Calculated properties

bare Ir(111), surface Ir atom (bonded to 9 Ir, and to Cl of the adsorbate; level with the adsorbate-free surface's top heavy atom; one of 4 alike) beside reacted InCl3 (split into Cl2In (on Ir) and Cl (on Ir)), coverage 0.98 per nm² by PBEsol ΔSCF on r2SCAN+rVV10 geometries (remark: its lab check passed, but had no case like this; other products may be lower) => binding energy of the Ir 4f7/2 photoemission line (zero at the Fermi level, calibrated using one measured line) 60.50 eV, binding energy offset of the iridium 4f7/2 photoemission peak from the substrate's own peak -0.31 eV